(110)-oriented FeCo5Ga4 surface (P4/mmm, tetragonal), 4.0 Å thick; HSE06; density of states N(E) averaged over approximately EF ± 0.2 eV 0.241 states/eV per atom; spin polarization near the Fermi level -26.03 %; maximum spin magnetic moment on a single atom 3.277 Bohr magnetons
(110)-oriented Sn3Sb2As surface (I4/mmm, tetragonal), 12.0 Å thick; HSE06; density of states N(E) averaged over approximately EF ± 0.2 eV 0.325 states/eV per atom
(100)-oriented La4Ag3Sn surface (I4/mmm, tetragonal), 5.4 Å thick; LDA; density of states N(E) averaged over approximately EF ± 0.2 eV 1.406 states/eV per atom
ScHf3Te8 (C2/m, monoclinic), ultrathin sheet, 2-layer slab; HISS; density of states N(E) averaged over approximately EF ± 0.2 eV 0.185 states/eV per atom